First-principles data

Calculations on copper at the Σ9 (221)[1-10] symmetric tilt grain boundary in fcc rhodium (most stable site, one solute atom per 0.87 nm²) with r2SCAN meta-GGA yield a shortest Cu-Rh distance from the solute of 2.61 Å, a Bader charge of the Cu solute of 0.24 e and a Voronoi volume of the Cu solute of 13.4 Å³.